DFT results

When the 4-cation-layer free-standing (100) slab of α-PbO2-structured GeO2 (Pbcn) (indexed on a 4.3 × 5.3 × 4.8 Å cell, bare) is calculated with PBEsol on r2SCAN+rVV10 geometries (remark: not checked against measurements), the surface energy (mean of both faces) is 1.63 J/m2, the energy relative to the bulk rutile (P42/mnm) phase is 744.8 meV per cation, the energy of the crystal that it was cut from relative to the bulk rutile (P42/mnm) phase is 98.0 meV per cation and the magnitude of the difference between its faces' vacuum levels is 0.00 eV.
We ran HSE on substitutional P on the O site (PO) in bixbyite In2O3 [No. 206] (net spin 1 μB at charge +4 and 0 μB at charge +3) (remark: it has rearranged away from the named sites; one charge is never the lowest (negative U); one vibration describes it poorly; such barriers missed their lab check, and real ones can be far lower) and found that its Marcus capture barrier (electron capture at charge +4) is 0.02 eV.
When a P–F defect pair (PC–FC) in 4H-SiC (4H polytype, charge +2, on the C site with 4 Si at 1.89 Å) is calculated with r²SCAN, the Bader charge of Si (one atom 4.2 Å from the defect's centre) is 2.75 e and the Bader charge of C (one atom 4.4 Å from the defect's centre) is -2.66 e.
We ran r2SCAN+rVV10 on halite-type Al0.75Sc0.25N with gallium replacing 50% of the host cations (stress-free, one quasi-random Ga24Sc12Al12N48 cell) and found that its volume per cation site is 19.20 Å³.